{"compound": "GaInO3", "space_group": "#12", "system": "8 GPa", "method": "r2SCAN", "directionally averaged hole effective mass (harmonic mean) [m_0]": 2.365}
{"compound": "CsRbGe2I6", "space_group": "Pm", "method": "LDA", "directionally averaged hole effective mass (harmonic mean) [m_0]": 0.621}